ordered In<sub>0.8</sub>Ga<sub>0.2</sub>Te (space group Immm, No. 71), (010) face, slab thickness = 12.3 Å by GGA-PBEsol => E<sub>surf</sub> 0.21 J/m2